DFT results

Q: What does scalar-relativistic r2SCAN give for a neutral Ar atom interacting with a neutral Zr atom in vacuum (lowest-energy electronic solution found, vs. two non-interacting atoms) (remark: not checked against measurements)?
A: The interaction energy (0.6 Å apart) is 770.2 eV, the interaction energy (0.7 Å apart) is 481.9 eV, the interaction energy (0.8 Å apart) is 311.0 eV and the interaction energy (0.9 Å apart) is 202.0 eV.

Q: What does scalar-relativistic PBE0 give for a neutral Mg atom interacting with a neutral Pb atom in vacuum (lowest-energy electronic solution found, vs. two non-interacting atoms) (remark: not checked against measurements; lacks spin-orbit coupling, which matters here)?
A: The interaction energy (1 Å apart) is 130.0 eV, the interaction energy (1.1 Å apart) is 84.37 eV, the interaction energy (1.2 Å apart) is 55.97 eV, the interaction energy (1.3 Å apart) is 37.79 eV, the interaction energy (1.4 Å apart) is 25.92 eV and the interaction energy (1.5 Å apart) is 17.95 eV.